DFT results

At the HSE06 level, a Si interstitial (Si_i) in alpha-quartz silicon(IV) oxide (charge +1, spin 1/2, about C1 symmetry, nucleus: O with 2 Si at 1.60 to 1.64 Å, 2.78 Å from the atom with the most spin) (remark: the state is in doubt) shows an oxygen-17 hyperfine interaction tensor eigenvalue closest to zero of -27.2 MHz, a ¹⁷O principal hyperfine coupling constant (middle by magnitude) of -27.5 MHz, a ¹⁷O principal hyperfine coupling constant (largest in magnitude) of -49.5 MHz and an A_iso^core(¹⁷O) of 5.29 MHz.

At the HSE06 level, a Mo dopant on a Hf site (Mo_Hf) in monoclinic hafnium(IV) oxide [P21/c] (charge -3, spin 1/2, about C1 symmetry, nucleus: O with 3 Hf at 2.08 to 2.14 Å, 2.77 Å from the atom with the most spin) (remark: this charge is never the stable one) shows an oxygen-17 hyperfine interaction tensor eigenvalue closest to zero of -15.4 MHz, a ¹⁷O principal hyperfine coupling constant (middle by magnitude) of -15.6 MHz, a ¹⁷O principal hyperfine coupling constant (largest in magnitude) of -24.8 MHz and an A_iso^core(¹⁷O) of 2.00 MHz.